First-principles data

## hexagonal Sn<sub>2</sub>Ga<sub>4</sub>Mn<sub>6</sub>Mg (P6/mmm, hexagonal), double counting: fixed, kelvin: 600
PBEsol+DMFT at 600 K with a fixed double counting results
DMFT magnetic-ion character of the band-edge states (lesser of the two edge values, 0 if there is no gap or a broad band defines it): 0.0 %

## orthorhombic V<sub>3</sub>PN (Cmcm, orthorhombic)
PBEsol+DMFT at 600 K with a fixed double counting results
DMFT magnetic-ion character of the band-edge states (lesser of the two edge values, 0 if there is no gap or a broad band defines it): 0.0 %

## tetragonal Ti<sub>5</sub>GeSb<sub>2</sub> (I4/mcm, tetragonal)
PBEsol+DMFT at 600 K with a fixed double counting results
DMFT magnetic-ion character of the band-edge states (lesser of the two edge values, 0 if there is no gap or a broad band defines it): 0.0 %

## rhombohedral FeZnO<sub>3</sub> (R3, rhombohedral), double counting: following, kelvin: 600
PBEsol+DMFT at 600 K results
DMFT magnetic-ion character of the band-edge states (lesser of the two edge values, 0 if there is no gap or a broad band defines it): 13 %

## BaFeO2F (P4/mmm), double counting: following, kelvin: 600
PBEsol+DMFT at 600 K results
DMFT magnetic-ion character of the band-edge states (lesser of the two edge values, 0 if there is no gap or a broad band defines it): 51 %

## triclinic CrMn<sub>2</sub>Pb<sub>2</sub>O<sub>9</sub> (P-1, triclinic)
PBEsol+DMFT at 600 K results
DMFT magnetic-ion character of the band-edge states (lesser of the two edge values, 0 if there is no gap or a broad band defines it): 1 %
mean long-time local moment on manganese in dynamical mean-field theory: 2.9 μ_B

## layered lithium chromite, double counting: following, kelvin: 600
PBEsol+DMFT at 600 K results
DMFT magnetic-ion character of the band-edge states (lesser of the two edge values, 0 if there is no gap or a broad band defines it): 80 %

## tetragonal Co<sub>4</sub>RbO<sub>8</sub> (I4/m, tetragonal), u: 8.2, double counting: following, kelvin: 600
PBEsol+DMFT at 600 K with U = 8.2 eV results
DMFT magnetic-ion character of the band-edge states (lesser of the two edge values, 0 if there is no gap or a broad band defines it): 0.0 %

## tetragonal Al<sub>8</sub>NiFe<sub>4</sub> (I4/mmm, tetragonal), double counting: fixed, kelvin: 600
PBEsol+DMFT at 600 K with a fixed double counting results
DMFT magnetic-ion character of the band-edge states (lesser of the two edge values, 0 if there is no gap or a broad band defines it): 0.0 %

## cubic VCo<sub>3</sub>Se<sub>4</sub> (P-43m, cubic), double counting: fixed, kelvin: 600
PBEsol+DMFT at 600 K with a fixed double counting results
DMFT magnetic-ion character of the band-edge states (lesser of the two edge values, 0 if there is no gap or a broad band defines it): 0.0 %
mean long-time local moment on cobalt in dynamical mean-field theory: 1.7 μ_B

## monoclinic AgLi<sub>2</sub>F<sub>4</sub> (P2<sub>1</sub>/c, monoclinic), double counting: following, kelvin: 600
PBEsol+DMFT at 600 K results
DMFT magnetic-ion character of the band-edge states (lesser of the two edge values, 0 if there is no gap or a broad band defines it): 62 %

## Heusler SnHfCo<sub>2</sub> (Fm-3m, cubic), double counting: fixed, kelvin: 600
PBEsol+DMFT at 600 K with a fixed double counting results
DMFT magnetic-ion character of the band-edge states (lesser of the two edge values, 0 if there is no gap or a broad band defines it): 0.0 %

## tetragonal Co<sub>2</sub>Ba<sub>2</sub>As<sub>2</sub>Cl (I4/mmm, tetragonal), double counting: following, kelvin: 600
PBEsol+DMFT at 600 K results
DMFT magnetic-ion character of the band-edge states (lesser of the two edge values, 0 if there is no gap or a broad band defines it): 0.0 %

## monoclinic Fe<sub>3</sub>(H<sub>2</sub>PO<sub>4</sub>)(PO<sub>4</sub>)(OH)<sub>5</sub>·H<sub>2</sub>O (Cm, monoclinic), double counting: following, kelvin: 600
PBEsol+DMFT at 600 K results
DMFT magnetic-ion character of the band-edge states (lesser of the two edge values, 0 if there is no gap or a broad band defines it): 46 %

## rhombohedral Ti<sub>4</sub>NH<sub>3</sub> (R-3m, rhombohedral)
PBEsol+DMFT at 600 K with a fixed double counting results
DMFT magnetic-ion character of the band-edge states (lesser of the two edge values, 0 if there is no gap or a broad band defines it): 0.0 %

## triclinic MoAgO<sub>2</sub>F<sub>4</sub> (P-1, triclinic), double counting: following, kelvin: 600
PBEsol+DMFT at 600 K results
DMFT magnetic-ion character of the band-edge states (lesser of the two edge values, 0 if there is no gap or a broad band defines it): 37 %